Computed values

Task: estimate the rev-vdW-DF2//r2SCAN+rVV10 result for the etch step (*N)2(*NH)Si(OH) + H2O(g) → (*N)(*NH)Si(OH)2 + *NH (H2O breaking the Si-N back bond (to *N)) on amorphous Si3N4 functionalized with NH2 (4.3/nm²) and NH (4.3/nm²) (site: Si, initial bonds: O 1.64 Å, N 1.71 Å, N 1.79 Å, N 1.86 Å, bond broken: 1.86 Å, cell area: 1.16 nm²) (remark: not checked against measurements; one patch of a glass that a learned potential made; one site of one small amorphous model; the surface is metastable, as it has a lower form).
Answer: ΔE_ads prior to reaction (< 0 when bound) -0.74 eV

Q: What does r2SCAN meta-GGA give for H_i in a-In-Ga-O (In:Ga = 1:1) (180-atom model no. 6, EF = E_CBM, chemical potential from ½H2) (remark: a learned potential made the glass; the activation energy is too high, to judge by measurements)?
A: The ΔEf(min) + ΔEm(long-range) for charge state +1 is 0.20 eV.

Q: What does LAK on r2SCAN geometries give for a Zn atom (bonded to 4 O; 3.07 Å from the defect) at interstitial H (charge -1; as H on metal; nearest metals Zn at 1.6 Å, Zn at 1.8 Å, Ga at 2.5 Å, Zn at 3.1 Å and Zn at 3.3 Å) in amorphous In-Ga-Zn-O (In:Ga:Zn = 1:3:6) (remark: such values missed their lab check; a learned potential made the glass; usually not the lowest form at this charge)?
A: The C_Q(⁶⁷Zn) is 24.1 MHz.

Task: estimate the HSE06 hybrid DFT result for the N(O)–Ti(Hf) complex in ordered Hf0.5Zr0.5O2 (space group Pc) (polar orthorhombic phase, Hf and Zr in alternate (001) planes, charge 0, spin 1/2, on the O site with 2 Hf and 1 Zr at a mean 2.11 Å, about C1 symmetry, nucleus: Zr with 6 O at 2.02 to 2.27 Å and 1 N at 2.29 Å, 2.29 Å from the atom with the most spin) (remark: not checked against measurements; this charge is never the stable one).
Answer: quadrupolar coupling constant of ⁹¹Zr -25.8 MHz and quadrupolar asymmetry parameter ηQ 0.76

Task: estimate the HSE06 hybrid DFT result for interstitial O near the interface in model 2 of a-SiO2 on a-InGaZnO4 (amorphous SiO2 layer, 1.9 Å away from interface 2, bonded to 1 oxygen when the charge is +1, and to 1 indium and 1 silicon when it is -2) (remark: one site in one model; the defect moves or rebonds away from this site; this method missed its lab check).
Answer: isotropic O-17 hyperfine coupling constant of the atom with the largest spin density, charge state -1 -53.6 MHz

Q: What does rev-vdW-DF2 give for the reaction SiI3OCH3* → SiI2OCH3* + I* on Si-terminated NbSi2(10-12) precovered with 11.7 O per nm² (1.53 nm² cell) (remark: this method missed its lab check on clean surfaces' barriers; the layer has a lower arrangement that the search missed; the surface itself rearranges; the layer rearranges into a higher form than its reference, and a lower one may exist; may include a further rebuilding of the surface; any barrier to entering the layer is left out)?
A: The TS energy vs. gas-phase reactant is -0.13 eV.

Task: estimate the HSE06-D3(BJ)//r2SCAN+rVV10 result for the etch step (*Ge)SiCl3 + Cl(g) → *Ge• + SiCl4(g) (Cl• breaking the last Si-Ge back bond, from the Si side; once the site has reacted with 2 Cl2) on Cl-terminated Si0.5Ge0.5(100)-(2×1) surface with one Cl per dimer atom (at a site where one Si atom starts bonded to Cl at 2.07, Cl at 2.07, Cl at 2.09, Cl at 2.68, Ge at 2.55 Å, 1.22 nm² cell) (remark: not checked against measurements; includes the strain of a crowded layer; one random arrangement of the alloy; without the halogen atom's spin-orbit coupling).
Answer: ΔE_ads before reaction (negative if bound) -0.31 eV

Q: What does PW6B95-D3(BJ)//ωB97X-D3(BJ) give for the prereaction complex for gas-phase formation of AlHCl2 and CH4 from AlH(CH3)Cl and HCl by protonolysis (singlet state) (remark: not checked against measurements)?
A: The enthalpy change from the free reactants at 298 K is -28.2 kJ/mol.

Q: What does r2SCAN meta-GGA give for (311) cleavage of ceric oxide (CeO2) (space group Fm-3m) (fluorite structure, cleaved between atomic layers 0.82 Å apart, both surfaces O-terminated) (remark: on a k-mesh that may miss the band edges)?
A: The calculated energy gap Eg with the separation across the cleavage plane rigidly increased by 1.05 Å is 1.17 eV, the calculated energy gap Eg with the separation across the cleavage plane rigidly increased by 1.4 Å is 1.01 eV, the calculated energy gap Eg with the separation across the cleavage plane rigidly increased by 1.9 Å is 0.83 eV, the calculated energy gap Eg with the separation across the cleavage plane rigidly increased by 2.6 Å is 0.74 eV and the calculated energy gap Eg with the separation across the cleavage plane rigidly increased by 3.6 Å is 0.69 eV.

Task: estimate the RPBE//r2SCAN+rVV10 result for the etch step (*Si)SiF3 + Cl(g) → *Si• + SiClF3(g) (Cl• breaking the last Si-Si back bond; once the site has reacted with 2 F2) on mono-F-terminated Si(111), one F per top-layer Si (in-plane supercell area: 1.15 nm2) (remark: r2SCAN+rVV10 missed its lab check on barriers; an adsorbed atom starts beneath the surface; semilocal DFT tends to lower or remove radicals' barriers).
Answer: Ea from the adsorbed state 0.20 eV

Q: What does r2SCAN+rVV10 give for the etch step (*Ge)GeF3 + Br(g) → *Ge• + GeBrF3(g) (Br• breaking the last Ge-Ge back bond; once the site has reacted with 2 F2) on dimer-reconstructed Ge(100)-(2×1) surface with each dimer atom capped by one F (in-plane supercell area: 1.28 nm2) (remark: its electronic state is in doubt; the saddle covers only a later part of the step)?
A: The zero-point vibrational energy correction to the reaction barrier from the path's starting geometry is 0.00 eV.

Task: estimate the HSE06 hybrid DFT result for the W(i) defect in rhombohedral lanthanum aluminium oxide (remark: a lower state may be missing; the guest may have taken a host atom's site; this method missed its lab check on levels).
Answer: emission bandwidth at room temperature for hole capture by a center of charge +4 0.74 eV

Task: estimate the HSE06 + transition-state theory with r2SCAN prefactors result for oxygen vacancy in amorphous mixed In–Zn oxide, metal ratio In:Zn = 1:3 (153-atom supercell, sample 2) (remark: a learned potential made the glass; not checked against measurements).
Answer: base-10 logarithm of the diffusivity prefactor D0 in cm²/s in the +2 charge state, 100–400 °C -0.6

Task: estimate the rev-vdW-DF2 result for the reaction SiClN(CH3)2* → N(CH3)2* + SiCl* on Si-terminated Mo5Si3(110).
Answer: N–Si distance in the transition state, breaking bond 2.52 Å, ν_imag of the transition state (magnitude, slab frozen) 135 cm^-1, Bader charge on the adsorbate in the transition state (net) -0.57 e and ΔZPE‡ (forward) -0.01 eV

Task: estimate the r2SCAN meta-GGA result for an extra Br atom in amorphous TiSi (in one cell, at the highest saddle of the easiest endless path, with nearby atoms Ti 2.42, Ti 2.52, Ti 2.55, Si 2.56, Ti 2.56, Si 2.77, Ti 2.77 Å away, without zero-point energy) (remark: not checked against measurements; an unconverged hop may be higher; the chain of hops may not join up in DFT; for H in metallic glasses such barriers are mostly above the measured ones; a learned potential made the glass).
Answer: activation energy Qp for permeation from gaseous Br2 on a per-atom basis 2.97 eV

Q: What does ωB97M-V/SMD//B3LYP-D4 with no outer waters give for the aqueous conversion of [TiO(C6H5NO2)(H2O)4]²⁺ (distorted octahedral, singlet, ligand bound by 1 carboxyl O, protonated at ring N) to [Ti(C6H5NO2)(OH)2(H2O)3]²⁺ (octahedral, singlet, ligand bound by 1 carboxyl O, protonated at ring N) (balanced by liquid water; ligand, in any protonation state: picolinate) (remark: not checked against measurements)?
A: The standard-state Gibbs free energy change (25 °C) is 2.6 kJ/mol.

Q: What does HSE06 hybrid DFT give for the Li(Zn)–Li(Zn) complex in indium gallium zinc oxide (InGaZnO4) (space group P2/m) (ordered-cation model, N↑ − N↓ equivalent to 1 μB at q = -1 and 0 μB at q = -2) (remark: the pair isn't bound at some charges; such values missed their lab check)?
A: The 1D effective phonon energy ħΩ, charge -1, -1/-2 CCD is 23 meV, the reorganization energy in charge state -2, from the optimized geometry of charge state -1 is 1.61 eV, the HR factor, q = -2, starting at the q = -1 geometry is 45 and the 1D effective phonon energy ħΩ, charge -2, -1/-2 CCD is 33 meV.

Task: estimate the r2SCAN molecular dynamics result for a primary knock-on aluminum atom in aluminium arsenide (AlAs) (space group F-43m) (PKA bonded to 4 As, 144-atom supercell, T = 0 K, recoil about 3° off [-1-1-1] and 68° from the direction to a bonded neighbor, impact parameter 2.1 Å with the As atom 4.2 Å ahead, single trajectory at a PKA energy of 9.09 eV).
Answer: residual Al vacancy count 1, residual As vacancy count 0.00, total number of atoms left in interstitial, off-lattice or antisite positions 1, like-atom replacement count 0.00 and final displacement of the primary knock-on atom 4.8 Å

Task: estimate the r2SCAN meta-GGA result for nickel diffusion via vacancies in molybdenum monocarbide (MoC) (space group P-6m2) (Mo sublattice, paired with V_Mo, rich limits at the elemental references or the onset of spontaneous vacancy formation, other compounds not considered) (remark: this method missed its lab check; diffusion in real samples may be far faster).
Answer: Mo-rich activation energy for diffusion via equilibrium vacancies 8.23 eV and C-rich activation energy for diffusion via equilibrium vacancies 7.80 eV

Q: What does rev-vdW-DF2 give for palladium incorporated substitutionally at one site in the highest atomic plane of the stepped ruthenium (10-15) surface (remark: this method missed its lab check on pure metals)?
A: The substitution energy of Pd for Ru relative to bulk Pd and bulk Ru is -0.63 eV and the impurity segregation energy, E(this site) − E(same site type 3.9 Å deep) is -1.11 eV.

Q: What does optB88-vdW on rev-vdW-DF2 geometries give for an ordered monolayer of the amine C18H39N (R-NH2 → RNH2*, R = octadecyl) on clean β-Ga2O3 (010) surface (1.46 molecules/nm², 1 per cell) (remark: this kind of calculation missed its lab check; such changes were mostly too negative)?
A: The change in work function after coating, taken as the vacuum-level step with band bending neglected is -1.03 eV.

Q: What does DFT (PBEsol) give for N diffusion along the bcc Ta Σ5[001](310) STGB (remark: the same calculation in r2SCAN missed its lab check)?
A: The energy of the segregated solute minus that at its most stable site in bulk Ta is -0.53 eV.

Task: estimate the PBEsol on HSE06 geometries result for the Hf(Zr)–Mg(Zr) complex in monoclinic zirconium(IV) oxide (charge -1, spin 1/2, about C1 symmetry, nucleus: Zr with 7 O at 2.05 to 2.26 Å, 4.73 Å from the atom with the most spin) (remark: this charge is never the stable one; the isotropic part lacks core polarization).
Answer: Zr-91 spin-dipolar hyperfine constant A_dip (A∥ = A_iso + 2A_dip) -0.96 MHz

Task: estimate the r2SCAN meta-GGA result for an O atom (bonded to 2 Ga and 1 Zn; 3.34 Å from the defect) at interstitial H (charge -1; as a hydroxyl; nearest metals Zn at 2.5 Å, Ga at 2.5 Å, Ga at 2.6 Å, Zn at 2.9 Å and Ga at 3.1 Å) in amorphous In-Ga-Zn oxide (In:Ga:Zn = 1:2:1) (remark: not checked against measurements; a learned potential made the glass; it may ionize in a larger cell; metals trap two of the electrons, and in HSE06 such forms are almost never as stable as charge +1; includes a lasting rearrangement of the glass; without the cell's charged background, about 0.2 eV higher per unit of positive charge; with the core hole its sign may differ).
Answer: initial-state chemical shift of the O 1s binding energy from its mean in the defect-free film -0.44 eV and change in the atom's initial-state O 1s binding energy on introducing the defect -0.60 eV